Computed values

Formula, Symmetry, Case, Method, Result
ordered Ga0.6Al0.4P0.8Sb0.2 (11-20) surface, "R3m, rhombohedral", 3.9 Å thick layer, DFT-HSE06, mean nearest-neighbour (NN) spacing 2.322 Å; height difference between the highest and lowest nuclei in the film 3.109 Å; closest atom–atom distance 2.281 Å
LaYRuCu, -, "slab model of the (110) surface, t ≈ 7 Å, outermost Cu atoms replaced with Au", DFT-PBEsol, mean nearest-neighbour (NN) spacing 2.872 Å; distance between the outermost atomic planes 5.347 Å; nearest-neighbour separation between a substitutional atom and the host film 2.968 Å
Mg3Y2Cu, P63/mmc, "(10-10) surface, 15.2 Å film", DFT-r2SCAN, mean nearest-neighbour (NN) spacing 2.984 Å; height difference between the highest and lowest nuclei in the film 13.75 Å; closest atom–atom distance 2.739 Å
Pd4Au4Bi, -, "(100) film, about 9 Å thick (on the ordered crystal's own axes), with Cu for the outermost Au", DFT-PBEsol, mean nearest-neighbour (NN) spacing 2.685 Å; distance between the outermost atomic planes 6.917 Å; nearest-neighbour separation between a substitutional atom and the host film 2.598 Å
ordered Hf0.5Ti0.5Ag (110) surface, "P4mm, tetragonal", 7.1 Å thick layer, DFT-r2SCAN, mean nearest-neighbour (NN) spacing 2.770 Å; height difference between the highest and lowest nuclei in the film 4.907 Å; closest atom–atom distance 2.643 Å
LaIn, -, "slab model of the (110) surface, t ≈ 14 Å, outermost In atoms replaced with Cd", DFT-PBEsol, mean nearest-neighbour (NN) spacing 3.311 Å; distance between the outermost atomic planes 10.91 Å; nearest-neighbour separation between a substitutional atom and the host film 3.315 Å
La2AgF8 (010) surface, "C2/m, monoclinic", 11.3 Å thick layer, DFT-r2SCAN, mean nearest-neighbour (NN) spacing 2.218 Å; height difference between the highest and lowest nuclei in the film 11.13 Å; closest atom–atom distance 2.066 Å
ordered Mg0.5Hg0.5S, -, "slab model of the (010) surface, ca. 9 Å thick, in the ordered crystal's own setting, outermost Hg sites occupied by Zn", DFT-PBEsol, mean nearest-neighbour (NN) spacing 2.350 Å; distance between the outermost atomic planes 7.725 Å; nearest-neighbour separation between a substitutional atom and the host film 2.224 Å
Mg3YSc3, P63/m, "(0001) surface, 10.5 Å film", DFT-r2SCAN, mean nearest-neighbour (NN) spacing 3.196 Å; height difference between the highest and lowest nuclei in the film 8.155 Å; closest atom–atom distance 3.155 Å
BaAg2GeS4 (001) surface, "I222, orthorhombic", 4.0 Å thick layer, DFT-HSE06, mean nearest-neighbour (NN) spacing 2.422 Å; height difference between the highest and lowest nuclei in the film 2.892 Å; closest atom–atom distance 2.260 Å
Ni3Sn2 (10-11) surface, "R-3m, rhombohedral", 17.6 Å thick layer, DFT-r2SCAN, mean nearest-neighbour (NN) spacing 2.516 Å; height difference between the highest and lowest nuclei in the film 16.66 Å; closest atom–atom distance 2.371 Å
SmScGe (100) surface, "I4/mmm, tetragonal", 4.3 Å thick layer, DFT-PBEsol, mean nearest-neighbour (NN) spacing 2.776 Å; height difference between the highest and lowest nuclei in the film 3.035 Å; closest atom–atom distance 2.624 Å
CaPtP (11-20) surface, "P63/mmc, hexagonal", 6.0 Å thick layer, DFT-r2SCAN, mean nearest-neighbour (NN) spacing 2.529 Å; height difference between the highest and lowest nuclei in the film 4.193 Å; closest atom–atom distance 2.247 Å
Li2O, Pnma, "(001) surface, 5.8 Å film", DFT-HSE06, mean nearest-neighbour (NN) spacing 1.846 Å; height difference between the highest and lowest nuclei in the film 4.660 Å; closest atom–atom distance 1.794 Å
CaInF6 (001) surface, "Fm-3m, cubic", 8.6 Å thick layer, DFT-r2SCAN, mean nearest-neighbour (NN) spacing 2.088 Å; height difference between the highest and lowest nuclei in the film 8.617 Å; closest atom–atom distance 2.053 Å
Nb8Ni (100) surface, "I4/mmm, tetragonal", 4.8 Å thick layer, DFT-r2SCAN, mean nearest-neighbour (NN) spacing 2.680 Å; height difference between the highest and lowest nuclei in the film 2.822 Å; closest atom–atom distance 2.632 Å
Nb2CSi (11-20) surface, "P63/mmc, hexagonal", 4.8 Å thick layer, DFT-r2SCAN, mean nearest-neighbour (NN) spacing 2.225 Å; height difference between the highest and lowest nuclei in the film 3.375 Å; closest atom–atom distance 2.069 Å
HfIn2 (010) surface, "Cmmm, orthorhombic", 20.2 Å thick layer, DFT-r2SCAN, mean nearest-neighbour (NN) spacing 3.017 Å; height difference between the highest and lowest nuclei in the film 18.65 Å; closest atom–atom distance 2.953 Å
LaOBr, -, "slab model of the (101) surface, t ≈ 14 Å, outermost La atoms replaced with Bi", DFT-PBEsol, mean nearest-neighbour (NN) spacing 2.580 Å; distance between the outermost atomic planes 13.06 Å; nearest-neighbour separation between a substitutional atom and the host film 2.089 Å
SmPtSi, I41md, "(110) surface, 5.9 Å film", DFT-PBEsol, mean nearest-neighbour (NN) spacing 2.552 Å; height difference between the highest and lowest nuclei in the film 4.311 Å; closest atom–atom distance 2.312 Å
Zr2Al3 (100) surface, "Fdd2, orthorhombic", 7.2 Å thick layer, DFT-r2SCAN, mean nearest-neighbour (NN) spacing 2.719 Å; height difference between the highest and lowest nuclei in the film 6.081 Å; closest atom–atom distance 2.615 Å
VWSn (101) surface, "I4/mmm, tetragonal", 12.5 Å thick layer, DFT-r2SCAN, mean nearest-neighbour (NN) spacing 2.646 Å; height difference between the highest and lowest nuclei in the film 11.52 Å; closest atom–atom distance 2.513 Å
BiGaO3 (010) surface, "Pmc21, orthorhombic", 11.8 Å thick layer, DFT-HSE06, mean nearest-neighbour (NN) spacing 1.952 Å; height difference between the highest and lowest nuclei in the film 10.51 Å; closest atom–atom distance 1.819 Å
VMoN (100) surface, "P4/nmm, tetragonal", 5.8 Å thick layer, DFT-r2SCAN, mean nearest-neighbour (NN) spacing 1.956 Å; height difference between the highest and lowest nuclei in the film 4.243 Å; closest atom–atom distance 1.846 Å